| Formula | Symmetry | Case | Method | Remark | Result |
|---|---|---|---|---|---|
| WMoO6 | P4/mmm | - | DFT (PBEsol) | - | density of states within about 0.2 eV of the Fermi level 0.188 states/eV per atom |
| Ti3Co7 | C2/m | - | DFT (r2SCAN) | - | volume 11 Å³ per atom |
| ZrSi2 | No. 63 | +2% equibiaxial strain in (010) | DFT (LDA) | - | density of states within about 0.2 eV of the Fermi level 0.261 states/eV per atom |
| NbW2CoAl2 | No. 51 | - | MS-B86bl | - | volume 15 Å³ per atom |
| NbNi | P4/mmm | - | DFT (PBEsol) | - | density of states within about 0.2 eV of the Fermi level 0.918 states/eV per atom; mean Fermi velocity 4.376 10⁵ m/s |
| Cs2CdClI3 | No. 71 | - | DFT (r2SCAN) | - | bulk modulus 15 GPa |
| Mg6GeO8 | Fm-3m | +0.8% biaxial strain in the (001) plane | DFT (PBEsol) | - | mean electron mass 0.35 electron masses |
| CuAgAl2Te4 | No. 1 | - | DFT (r2SCAN) | - | energy of formation -0.4 eV per atom |
| Zn4InAlO7 | P63/mmc | -2.4% uniaxial strain along [1-100] | DFT (r2SCAN) | - | hole mass (harmonic mean over directions) 1.350 m_e; energy relative to the unstrained cell 3.148 meV/atom; uniaxial stress, positive in tension -3.541 GPa |
| Co4Pd5In | No. 123 | - | hybrid DFT (HSE06) | doubtful: the cell isn't fully relaxed | energy of formation -0.4 eV per atom |
| Ba2Pd2Ag | No. 15 | - | DFT (r2SCAN) | - | volume 27 Å³ per atom |
| Nb4InSnC2 | No. 187 | - | DFT (PBEsol) | - | energy of formation -0.5 eV per atom |
| La3RhS2 | No. 139 | - | DFT (r2SCAN) | - | density 6.194 g/cm³; mean distance to the nearest neighbour 2.897 Å; lattice constant a 4.219 Å; lattice constant c 17.58 Å; mean distance from the S site to its 6 nearest neighbours 2.990 Å |
| SrCaNI | No. 166 | - | BEEF-vdW | - | energy of formation -1.2 eV per atom |
| FeCuGe | No. 63 | same cell size and shape as FeCuSi | HSEsol | - | density of states within about 0.4 eV of the Fermi level 0.252 states/eV per atom; largest spin moment on one atom 2.648 μB |
| RuAsSe | No. 4 | - | hybrid DFT (HSE06) | - | shortest distance from Se to its first shell of neighbours 2.400 Å; longest distance from Se to its first shell of neighbours 2.534 Å |